Relaxed structures from a DFT study of a Si vacancy near the interface of SiO2 on Si(111)

They can include metastable forms and reference structures, such as a clean host or a free molecule. Learned potentials proposed many of the starting structures, and made any amorphous part.

A periodic cell (H6O85Si181, charge +1, net moment 1 μB), relaxed in r2SCAN:
272
Lattice="11.5491 0 0 0 13.3358 0 -0.2515 0.7446 30.4363" pbc="T T T"
Si 9.55 3.625 0.559
Si 7.622 0.208 0.654
Si 11.445 0.29 0.693
Si 1.965 3.454 0.742
Si 0.038 6.899 0.737
Si 1.861 10.277 0.703
Si 5.615 10.343 0.673
Si 9.595 10.273 0.67
Si 3.79 0.394 0.772
Si 5.689 3.603 0.827
Si 3.765 6.924 0.753
Si 7.625 6.853 0.85
Si 7.598 9.173 1.333
Si 7.659 2.467 1.407
Si 11.465 2.512 1.448
Si 1.858 12.523 1.42
Si 1.899 5.716 1.501
Si 9.617 5.805 1.491
Si 11.5 9.141 1.473
Si 3.764 9.156 1.5
Si 5.681 12.528 1.501
Si 9.551 12.486 1.493
Si 5.681 5.812 1.608
Si 3.83 2.503 1.749
Si 7.629 9.165 3.737
Si 7.66 2.476 3.804
Si 11.481 2.498 3.83
Si 11.488 9.146 3.824
Si 3.788 9.154 3.845
Si 1.859 12.499 3.796
Si 1.883 5.776 3.867
Si 5.719 5.815 3.946
Si 9.601 5.804 3.851
Si 5.7 12.503 3.853
Si 9.557 12.499 3.855
Si 3.804 2.49 4.038
Si 1.863 8.025 4.599
Si 9.545 8.049 4.584
Si 5.726 8.065 4.62
Si 3.771 11.383 4.621
Si 7.628 11.367 4.598
Si 11.488 11.376 4.598
Si 1.838 1.362 4.653
Si 5.752 1.369 4.676
Si 9.566 1.399 4.659
Si 3.796 4.722 4.727
Si 7.686 4.683 4.657
Si 11.491 4.691 4.674
Si 1.879 8.039 6.95
Si 1.846 1.359 7.009
Si 5.739 1.363 7.018
Si -0.033 4.711 7.042
Si 3.815 4.72 7.047
Si 9.56 8.045 6.956
Si 5.724 8.06 6.973
Si 3.78 11.378 6.983
Si 7.641 11.365 6.959
Si 11.484 11.365 6.953
Si 9.568 1.4 7.057
Si 7.701 4.689 7.056
Si -0.045 6.955 7.743
Si 1.85 10.254 7.746
Si 7.648 0.239 7.783
Si 11.472 0.235 7.779
Si 3.789 0.26 7.781
Si 1.89 3.589 7.78
Si 5.747 3.592 7.775
Si 3.799 6.949 7.771
Si 7.637 6.937 7.761
Si 5.713 10.274 7.768
Si 9.562 10.262 7.758
Si 9.639 3.617 7.951
Si 3.772 0.25 10.144
Si 11.407 0.268 10.125
Si 1.833 3.592 10.116
Si 5.73 3.6 10.108
Si -0.032 6.929 10.094
Si 3.786 6.937 10.115
Si 7.632 6.892 10.113
Si 5.701 10.234 10.12
Si 1.819 10.256 10.096
Si 9.556 10.255 10.123
Si 7.61 13.551 10.126
Si 11.401 2.532 10.793
Si 9.604 5.823 10.823
Si 7.61 2.423 10.89
Si 3.801 2.492 10.897
Si 1.883 5.809 10.914
Si 5.695 5.804 10.921
Si 7.651 9.139 10.923
Si 3.757 9.158 10.887
Si 5.696 12.445 10.945
Si 1.82 12.481 10.888
Si -0.089 9.145 10.953
Si 9.513 12.467 10.97
Si 3.795 2.538 13.235
Si 7.648 2.457 13.223
Si 11.389 2.517 13.158
Si 9.574 5.784 13.176
Si 3.75 9.154 13.225
Si 1.807 12.445 13.226
Si 1.872 5.813 13.274
Si 5.677 5.794 13.278
Si -0.104 9.12 13.323
Si 7.63 9.155 13.279
Si 5.692 12.473 13.306
Si 9.488 12.476 13.341
Si 1.836 1.384 13.789
Si 7.652 4.686 13.931
Si 5.697 1.391 14.021
Si -0.064 4.704 14.022
Si 5.683 8.042 13.96
Si 3.748 11.358 14.035
Si 9.549 1.381 14.116
Si 1.861 8.03 14.066
Si 9.504 7.994 14.106
Si 11.413 11.363 14.078
Si 3.759 4.723 14.192
Si 7.578 11.345 14.205
Si 1.877 1.362 16.082
Si 7.684 4.658 16.247
Si 5.679 8.044 16.277
Si 5.694 1.412 16.365
Si -0.036 4.715 16.372
Si 1.871 8.035 16.421
Si 3.718 11.349 16.381
Si 11.359 11.357 16.434
Si 9.585 1.409 16.512
Si 9.467 7.928 16.511
Si 3.759 4.73 16.638
Si 7.534 11.327 16.629
Si 3.755 13.601 16.995
Si 1.796 3.451 17.149
Si 1.752 10.275 17.113
Si 0.048 13.62 17.066
Si 5.791 3.641 17.16
Si 9.604 3.68 17.247
Si 7.436 6.787 17.164
Si -0.051 6.927 17.179
Si 7.588 13.644 17.183
Si 3.842 7.048 17.324
Si 9.479 10.149 17.31
Si 5.538 10.158 17.291
H 3.666 13.673 18.472
O 0.547 13.786 18.637
O 1.513 2.988 18.722
O 6.912 6.463 18.716
O 1.639 10.315 18.743
O 7.41 0.542 18.805
O 6.143 3.872 18.763
O 9.728 3.912 18.882
O 4.133 7.435 18.924
O 5.223 9.85 18.9
O 9.55 9.903 18.951
Si 0.148 6.83 19.515
Si 1.19 1.628 19.552
Si 6.557 5.167 19.662
H 1.189 5.846 19.891
Si 4.527 8.722 19.873
O 10.229 6.287 20.04
O 7.987 11.66 20.031
O 0.58 8.296 20.117
Si 9.518 4.826 20.222
Si 1.601 9.566 20.17
Si 8.024 13.266 20.157
O 2.534 1.093 20.269
O 9.534 13.787 20.346
Si 8.902 10.37 20.363
O 7.924 4.894 20.476
O 3.126 9.181 20.536
O 0.114 1.909 20.715
O 5.302 5.372 20.673
O 5.527 8.492 21.145
O 7.981 9.241 21.051
O 1.112 10.655 21.245
Si 10.627 0.9 21.444
O 10.048 10.736 21.418
O 7.192 13.738 21.421
O 4.771 1.385 21.534
O 10.158 4.176 21.533
Si 3.173 1.464 21.7
Si -0.13 11.3 22.035
O -0.159 12.912 21.958
O 2.727 2.965 22.131
Si 6.708 9.171 22.054
Si 5.182 5.519 22.285
Si 6.029 0.873 22.398
O 9.995 1.793 22.646
O 1.378 6.846 22.601
O 6.31 10.649 22.588
O 6.631 6.109 22.671
O 3.931 6.454 22.752
O 2.653 13.776 22.85
Si 10.438 3.35 22.881
H 0.596 7.248 22.986
O 5.11 4.115 23.084
O 6.617 2.024 23.349
O 0.432 3.396 23.256
O 5.563 12.998 23.332
Si 2 3.388 23.526
O 7.093 8.422 23.457
Si 2.548 6.356 23.615
O -0.019 10.838 23.566
Si 6.039 11.573 23.886
Si 7.019 6.903 24.01
Si 6.001 3.276 24.138
O 9.708 4.034 24.134
O 2.439 4.818 24.069
Si 2.281 0.708 24.415
O 8.421 6.343 24.63
O 2.379 2.3 24.662
O 0.755 13.618 24.681
O 7.229 4.069 24.793
O 4.822 11.035 24.797
O 2.296 10.875 24.932
O 7.34 11.749 24.851
H 9.864 13.087 24.877
O 2.385 7.16 25.023
Si 0.713 10.584 24.974
Si 8.645 4.778 25.065
O 5.793 6.621 25.055
O 0.578 9.024 25.321
O 5.049 2.831 25.364
O 3.311 13.238 25.363
Si 3.546 11.649 25.577
Si 11.113 13.071 25.635
Si 1.477 7.939 26.109
O 0.022 11.561 26.061
Si 7.543 11.968 26.446
O 9.081 4.67 26.62
Si 5.736 6.268 26.641
O 7.52 13.534 26.846
Si 5.099 3.247 26.926
O 8.945 11.287 26.897
O 10.942 13.981 26.95
O 5.809 4.704 27.031
O 0.35 7.123 26.969
O 7.04 7.04 27.165
O 2.474 8.589 27.214
O 6.368 11.233 27.249
O 3.759 11.417 27.169
O 4.366 6.794 27.283
O 3.636 3.319 27.585
O 5.92 2.125 27.74
O 8.489 2.417 27.804
O 10.937 3.171 27.801
O 10.641 9.372 27.819
O 1.563 1.772 27.926
Si 9.419 3.721 27.889
Si 7.311 1.349 27.96
Si -0.038 1.673 28.04
Si 3.765 8.072 28.044
Si 5.021 10.825 27.999
O 9.473 7.049 28.102
Si 10.915 7.78 28.083
O 4.895 9.219 28.077
Si 9.319 10.276 28.1
Si 7.975 7.627 28.305
O 8.08 9.24 28.29
Si 2.693 2.636 28.69
O 9.221 4.437 29.339
O 7.336 0.734 29.455
O 11.074 1.101 29.49
O 0.024 7.593 29.543
O 3.387 7.647 29.549
O 9.482 11.132 29.462
O 5.082 11.382 29.509
O 3.525 1.581 29.612
O 1.991 3.812 29.585
H 1.624 10.977 29.647
O 7.284 7.202 29.689
H 5.284 4.375 29.781

A periodic cell (H6O85Si181, charge +2), relaxed in r2SCAN:
272
Lattice="11.5491 0 0 0 13.3358 0 -0.2515 0.7446 30.4363" pbc="T T T"
Si 9.535 3.622 0.532
Si 7.607 0.199 0.624
Si 11.435 0.277 0.663
Si 3.778 0.389 0.749
Si 1.955 3.447 0.711
Si 0.027 6.899 0.718
Si 3.751 6.92 0.734
Si 1.852 10.269 0.689
Si 5.599 10.338 0.66
Si 9.583 10.263 0.654
Si 5.672 3.599 0.796
Si 7.61 6.851 0.832
Si 7.584 9.17 1.321
Si 7.643 2.46 1.368
Si 11.456 2.505 1.405
Si 1.849 12.516 1.401
Si 1.884 5.707 1.487
Si 9.607 5.804 1.46
Si 3.751 9.148 1.494
Si 11.49 9.14 1.464
Si 5.67 12.524 1.484
Si 9.538 12.482 1.468
Si 5.665 5.805 1.585
Si 3.82 2.5 1.726
Si 7.612 9.163 3.723
Si 7.635 2.464 3.758
Si 11.481 2.483 3.78
Si 9.579 5.817 3.813
Si 3.772 9.143 3.838
Si 11.472 9.147 3.813
Si 1.852 12.492 3.776
Si 5.685 12.496 3.835
Si 9.546 12.477 3.825
Si 1.869 5.773 3.854
Si 5.684 5.817 3.92
Si 3.791 2.482 4.014
Si 1.829 1.354 4.634
Si 9.558 1.403 4.604
Si 7.671 4.677 4.599
Si 11.449 4.671 4.637
Si 1.84 8.018 4.601
Si 5.716 8.058 4.618
Si 9.529 8.053 4.575
Si 3.759 11.375 4.614
Si 7.616 11.369 4.59
Si 11.481 11.382 4.593
Si 5.741 1.362 4.659
Si 3.776 4.71 4.72
Si 7.591 4.745 6.947
Si 1.841 8.024 6.949
Si 9.537 8.057 6.944
Si 7.632 11.363 6.947
Si 11.456 11.379 6.946
Si 1.848 1.335 6.987
Si 9.566 1.311 6.952
Si 5.72 1.361 6.998
Si -0.008 4.723 6.97
Si 3.771 4.731 7.035
Si 5.708 8.04 6.968
Si 3.767 11.356 6.973
Si 3.791 0.244 7.786
Si 7.637 0.261 7.785
Si 11.477 0.264 7.807
Si 1.851 3.542 7.805
Si 5.739 3.585 7.78
Si 7.648 6.932 7.787
Si 11.444 6.936 7.775
Si 3.78 6.951 7.786
Si 1.829 10.26 7.761
Si 5.711 10.265 7.776
Si 9.551 10.273 7.771
Si 1.868 3.597 10.142
Si 5.72 3.607 10.115
Si 9.555 3.597 10.107
Si -0.051 6.943 10.127
Si 3.783 6.941 10.129
Si 7.612 6.945 10.146
Si 1.832 10.24 10.11
Si 5.704 10.267 10.129
Si 9.556 10.264 10.136
Si 7.632 13.559 10.128
Si 3.782 0.257 10.15
Si 11.456 13.562 10.156
Si -0.075 2.474 10.848
Si 7.636 2.457 10.843
Si 9.561 5.834 10.845
Si 3.804 2.503 10.899
Si 1.869 5.82 10.921
Si 5.689 5.813 10.925
Si 3.769 9.16 10.892
Si 7.633 9.173 10.932
Si 1.848 12.451 10.895
Si 5.704 12.475 10.945
Si -0.086 9.148 10.957
Si 9.529 12.47 10.977
Si -0.094 2.496 13.219
Si 3.821 2.544 13.242
Si 7.683 2.473 13.219
Si 9.583 5.816 13.221
Si 3.766 9.158 13.231
Si 1.833 12.439 13.238
Si 1.884 5.819 13.282
Si 5.685 5.803 13.283
Si -0.093 9.131 13.331
Si 7.641 9.171 13.292
Si 5.712 12.479 13.309
Si 9.504 12.479 13.349
Si 1.884 1.37 13.826
Si 7.662 4.698 13.931
Si 5.725 1.401 14.005
Si -0.05 4.706 14.02
Si 5.697 8.05 13.965
Si 3.77 11.36 14.042
Si 9.575 1.383 14.117
Si 1.872 8.037 14.066
Si 9.516 8.009 14.122
Si -0.117 11.368 14.083
Si 3.771 4.727 14.198
Si 7.592 11.354 14.214
Si 1.919 1.354 16.112
Si 7.697 4.661 16.246
Si 5.693 8.048 16.281
Si 5.728 1.421 16.351
Si -0.019 4.72 16.372
Si 1.885 8.04 16.42
Si 3.741 11.351 16.388
Si 11.376 11.361 16.439
Si 9.606 1.412 16.514
Si 9.483 7.936 16.521
Si 3.773 4.735 16.645
Si 7.552 11.334 16.639
Si 3.8 13.601 17.01
Si 1.77 10.279 17.113
Si 0.07 13.621 17.07
Si 1.811 3.454 17.155
Si 5.806 3.645 17.158
Si 9.619 3.684 17.242
Si 7.451 6.791 17.162
Si -0.036 6.931 17.178
Si 7.609 13.65 17.184
Si 3.854 7.053 17.324
Si 5.556 10.16 17.299
Si 9.495 10.152 17.316
H 3.753 13.674 18.489
O 0.552 0.456 18.642
O 1.512 2.997 18.724
O 6.922 6.464 18.71
O 1.656 10.316 18.74
O 7.421 0.558 18.802
O 6.161 3.872 18.759
O 9.736 3.919 18.875
O 4.136 7.441 18.922
O 5.233 9.852 18.903
O 9.567 9.901 18.953
Si 0.162 6.833 19.517
Si 1.196 1.636 19.557
Si 6.568 5.17 19.659
H 1.202 5.847 19.889
Si 4.532 8.726 19.876
O 10.24 6.293 20.033
O 7.998 11.665 20.002
O 0.59 8.3 20.113
Si 9.528 4.832 20.218
Si 1.609 9.572 20.17
Si 8.032 13.269 20.152
O 2.544 1.101 20.261
O 9.538 13.796 20.347
Si 8.907 10.375 20.359
O 7.935 4.9 20.474
O 3.133 9.187 20.54
O 0.121 1.914 20.72
O 5.308 5.375 20.661
O 7.981 9.249 21.044
O 5.532 8.487 21.144
O 1.11 10.664 21.236
Si 10.631 0.906 21.446
O 10.044 10.75 21.418
O 7.191 13.718 21.418
O 4.778 1.384 21.529
O 10.172 4.179 21.524
Si 3.181 1.465 21.696
Si 6.71 9.177 22.048
Si -0.129 11.305 22.031
O -0.155 12.918 21.959
O 2.733 2.964 22.132
Si 5.184 5.523 22.273
Si 6.035 0.87 22.393
O 10.002 1.801 22.648
O 1.374 6.821 22.591
O 6.302 10.654 22.575
O 6.632 6.117 22.663
O 3.929 6.452 22.741
O 2.657 13.773 22.841
Si 10.447 3.357 22.876
H 0.582 7.204 22.975
O 5.118 4.116 23.067
O 6.632 2.026 23.333
O 0.439 3.407 23.257
O 5.564 13.004 23.338
Si 2.007 3.386 23.527
O 7.094 8.431 23.453
Si 2.549 6.346 23.606
O -0.021 10.834 23.559
Si 6.032 11.571 23.877
Si 7.017 6.911 24.001
Si 6.009 3.276 24.118
O 9.711 4.049 24.121
O 2.456 4.812 24.075
Si 2.279 0.703 24.404
O 8.416 6.351 24.626
O 2.375 2.292 24.661
O 0.752 13.61 24.665
O 7.229 4.072 24.784
O 4.818 11.03 24.79
O 7.334 11.733 24.843
O 2.29 10.862 24.929
H 9.858 13.074 24.852
Si 8.643 4.785 25.05
O 5.787 6.627 25.044
O 2.379 7.159 25.01
Si 0.707 10.579 24.967
O 5.053 2.822 25.341
O 0.563 9.02 25.318
O 3.303 13.23 25.358
Si 3.539 11.642 25.566
Si 11.105 13.065 25.611
Si 1.469 7.934 26.094
O 0.015 11.56 26.053
Si 7.535 11.962 26.434
O 9.081 4.67 26.607
Si 5.731 6.263 26.625
O 7.513 13.531 26.824
Si 5.094 3.241 26.9
O 8.938 11.286 26.89
O 10.926 13.984 26.921
O 5.799 4.698 27.015
O 0.344 7.116 26.961
O 7.038 7.027 27.155
O 2.466 8.583 27.204
O 3.752 11.409 27.161
O 4.365 6.788 27.279
O 6.365 11.234 27.254
O 3.629 3.309 27.558
O 5.91 2.122 27.727
O 8.48 2.413 27.794
O 10.928 3.166 27.805
O 10.634 9.368 27.81
Si 7.301 1.345 27.935
O 1.552 1.762 27.915
Si 9.41 3.718 27.87
Si -0.05 1.663 28.017
Si 3.756 8.067 28.029
Si 5.012 10.82 27.987
O 9.469 7.044 28.11
Si 10.91 7.777 28.069
O 4.887 9.213 28.078
Si 9.311 10.27 28.085
Si 7.968 7.621 28.292
O 8.072 9.234 28.281
Si 2.686 2.63 28.661
O 9.204 4.439 29.319
O 7.324 0.721 29.431
O 11.064 1.075 29.465
O 0.027 7.598 29.532
O 3.369 7.641 29.537
O 9.473 11.123 29.453
O 5.062 11.376 29.503
O 3.517 1.58 29.595
O 1.993 3.813 29.56
H 1.617 10.961 29.635
O 7.265 7.202 29.676
H 5.258 4.379 29.752

A periodic cell (H6O85Si181, net moment 2 μB), relaxed in r2SCAN:
272
Lattice="11.5491 0 0 0 13.3358 0 -0.2515 0.7446 30.4363" pbc="T T T"
Si 9.564 3.603 0.564
Si 7.641 0.192 0.664
Si 11.463 0.268 0.696
Si 0.055 6.872 0.742
Si 1.883 10.247 0.714
Si 9.611 10.25 0.675
Si 5.633 10.321 0.683
Si 3.806 0.371 0.776
Si 1.981 3.434 0.753
Si 5.71 3.582 0.838
Si 3.794 6.897 0.775
Si 7.644 6.829 0.863
Si 7.616 9.148 1.345
Si 7.678 2.449 1.425
Si 1.876 12.496 1.423
Si 11.482 2.49 1.45
Si 1.919 5.695 1.512
Si 9.635 5.778 1.504
Si 3.786 9.13 1.518
Si 11.516 9.113 1.476
Si 5.7 12.507 1.506
Si 9.569 12.461 1.493
Si 5.712 5.783 1.642
Si 3.849 2.479 1.754
Si 7.687 2.453 3.822
Si 11.501 2.47 3.831
Si 7.649 9.135 3.752
Si 11.505 9.109 3.828
Si 1.878 12.469 3.8
Si 1.904 5.743 3.881
Si 9.623 5.768 3.868
Si 3.811 9.119 3.865
Si 5.721 12.478 3.861
Si 9.578 12.466 3.852
Si 3.827 2.463 4.043
Si 5.771 5.772 3.986
Si 1.879 7.992 4.612
Si 5.751 8.028 4.643
Si 9.564 8.014 4.599
Si 7.647 11.34 4.604
Si 11.506 11.339 4.593
Si 3.791 11.354 4.629
Si 1.859 1.334 4.653
Si 5.775 1.344 4.684
Si 9.59 1.358 4.652
Si 7.739 4.637 4.74
Si -0.035 4.658 4.694
Si 3.827 4.696 4.732
Si -0.044 11.315 6.945
Si 1.863 1.332 7.008
Si 5.762 1.339 7.027
Si 9.604 1.35 7.031
Si 3.863 4.695 7.048
Si 1.887 7.996 6.966
Si 5.758 8.016 6.997
Si 9.575 8.009 6.972
Si 3.798 11.347 6.99
Si 7.655 11.338 6.966
Si -0.017 4.655 7.059
Si 7.814 4.606 7.169
Si 1.866 10.217 7.747
Si 3.806 0.238 7.78
Si 7.672 0.214 7.779
Si 1.934 3.573 7.766
Si 5.791 3.569 7.79
Si -0.041 6.906 7.765
Si 3.817 6.921 7.778
Si 7.671 6.885 7.8
Si 5.731 10.242 7.776
Si 9.574 10.231 7.762
Si -0.057 13.512 7.757
Si 9.78 3.454 8.129
Si 3.764 0.268 10.143
Si 11.404 0.288 10.097
Si 1.783 3.591 10.093
Si 5.7 3.601 10.118
Si -0.055 6.945 10.12
Si 3.776 6.935 10.122
Si 1.815 10.271 10.098
Si 5.693 10.255 10.131
Si 9.55 10.261 10.128
Si 7.608 13.56 10.123
Si 7.633 6.923 10.154
Si 11.206 2.62 10.538
Si 7.58 2.43 10.888
Si 3.748 2.515 10.882
Si 1.858 5.81 10.898
Si 5.688 5.814 10.919
Si 9.581 5.87 10.905
Si -0.091 9.156 10.948
Si 3.746 9.165 10.879
Si 7.629 9.162 10.929
Si 1.804 12.501 10.866
Si 5.682 12.469 10.937
Si 9.513 12.477 10.949
Si 11.307 2.571 12.992
Si 7.614 2.484 13.217
Si 3.754 2.555 13.22
Si 9.549 5.866 13.23
Si 3.732 9.175 13.217
Si 1.787 12.479 13.205
Si 1.846 5.827 13.258
Si 5.658 5.814 13.276
Si 11.426 9.146 13.323
Si 7.613 9.187 13.288
Si 5.676 12.5 13.3
Si 9.473 12.501 13.322
Si 1.75 1.438 13.706
Si 7.635 4.716 13.931
Si 5.66 1.42 14.008
Si -0.1 4.714 13.983
Si 1.84 8.045 14.05
Si 5.665 8.065 13.955
Si 3.725 11.386 14.018
Si 9.53 1.415 14.067
Si 9.481 8.042 14.147
Si 11.399 11.389 14.059
Si 3.733 4.741 14.174
Si 7.561 11.374 14.196
Si 1.823 1.398 16.009
Si 7.66 4.679 16.247
Si -0.059 4.717 16.34
Si 5.659 8.064 16.273
Si 5.668 1.431 16.352
Si 1.852 8.049 16.406
Si 3.696 11.369 16.366
Si 11.345 11.379 16.417
Si 9.567 1.429 16.471
Si 9.446 7.967 16.542
Si 3.737 4.747 16.619
Si 7.519 11.347 16.622
Si 3.703 13.636 16.935
Si 0.028 13.642 17.038
Si 1.776 3.466 17.122
Si 5.764 3.657 17.15
Si 1.732 10.288 17.097
Si 9.582 3.69 17.226
Si 7.416 6.809 17.167
Si -0.071 6.931 17.155
Si 7.57 13.664 17.157
Si 3.821 7.063 17.312
Si 5.517 10.18 17.284
Si 9.47 10.184 17.322
H 3.573 13.732 18.407
O 0.543 0.464 18.608
O 1.519 2.992 18.7
O 6.885 6.478 18.721
O 1.627 10.316 18.732
O 7.423 0.561 18.786
O 6.105 3.884 18.76
O 9.716 3.906 18.868
O 4.111 7.446 18.918
O 5.202 9.866 18.897
O 9.564 9.977 18.972
Si 1.19 1.634 19.526
Si 0.135 6.82 19.487
Si 6.535 5.175 19.652
H 1.17 5.833 19.876
Si 4.509 8.733 19.863
O 10.216 6.284 20.025
O 0.572 8.282 20.098
O 7.946 11.681 20.065
Si 8.022 13.289 20.143
Si 9.501 4.824 20.202
Si 1.584 9.559 20.151
O 2.527 1.097 20.261
O 9.545 13.771 20.331
Si 8.884 10.401 20.378
O 7.907 4.893 20.459
O 3.11 9.189 20.535
O 0.116 1.911 20.696
O 5.289 5.376 20.68
O 7.97 9.246 21.037
O 5.512 8.498 21.138
O 1.074 10.638 21.23
Si 10.635 0.897 21.425
O 7.204 13.809 21.4
O 4.766 1.395 21.532
O 10.135 4.175 21.52
O 10.007 10.762 21.464
Si 3.167 1.47 21.689
Si 6.701 9.168 22.042
Si -0.142 11.302 22.039
O -0.146 12.916 21.952
O 2.721 2.971 22.123
Si 5.179 5.521 22.289
Si 6.033 0.892 22.386
O 9.998 1.788 22.628
O 1.39 6.876 22.606
O 6.31 10.642 22.591
O 6.636 6.096 22.674
O 3.938 6.463 22.767
O 2.655 13.782 22.846
Si 10.427 3.347 22.863
H 0.601 7.268 22.985
O 5.099 4.12 23.096
O 0.422 3.407 23.238
O 5.589 13 23.308
O 6.61 2.033 23.357
O 7.095 8.412 23.443
Si 1.989 3.395 23.513
Si 2.55 6.366 23.62
O -0.003 10.844 23.57
Si 6.05 11.578 23.88
Si 7.025 6.897 24.007
Si 5.994 3.283 24.147
O 9.695 4.019 24.123
O 2.424 4.825 24.058
Si 2.281 0.715 24.409
O 8.427 6.338 24.627
O 2.365 2.308 24.652
O 0.759 13.614 24.679
O 7.223 4.072 24.804
O 4.83 11.056 24.794
O 2.307 10.881 24.943
O 7.349 11.747 24.851
H 9.87 13.081 24.878
O 2.392 7.158 25.035
Si 0.725 10.587 24.979
Si 8.647 4.771 25.064
O 5.803 6.62 25.059
O 0.593 9.027 25.329
O 5.044 2.832 25.372
O 3.315 13.251 25.361
Si 3.556 11.664 25.582
Si 11.118 13.069 25.636
Si 1.481 7.934 26.121
O 0.03 11.561 26.066
Si 7.551 11.956 26.448
O 9.097 4.661 26.616
Si 5.744 6.262 26.644
Si 5.107 3.241 26.936
O 8.951 11.269 26.897
O 7.528 13.52 26.852
O 10.949 13.982 26.946
O 5.816 4.698 27.036
O 0.346 7.113 26.964
O 7.047 7.031 27.171
O 2.47 8.57 27.241
O 6.376 11.218 27.247
O 3.774 11.429 27.173
O 4.371 6.787 27.279
O 3.647 3.31 27.597
O 5.932 2.116 27.739
O 8.5 2.408 27.783
O 10.948 3.164 27.808
O 10.646 9.355 27.822
O 1.575 1.764 27.923
Si 9.428 3.712 27.889
Si 7.324 1.341 27.963
Si -0.026 1.665 28.045
Si 5.029 10.819 28.003
O 9.478 7.033 28.11
Si 10.919 7.763 28.091
Si 3.773 8.057 28.057
O 4.894 9.213 28.065
Si 9.325 10.261 28.105
Si 7.981 7.613 28.317
O 8.085 9.226 28.293
Si 2.704 2.62 28.699
O 9.221 4.419 29.339
O 7.356 0.734 29.458
O 11.091 1.083 29.489
O 0.036 7.568 29.544
O 9.49 11.116 29.464
O 5.098 11.362 29.515
O 3.535 1.558 29.613
O 2.003 3.795 29.591
O 3.427 7.626 29.566
O 7.289 7.187 29.698
H 1.653 10.94 29.657
H 5.307 4.365 29.791
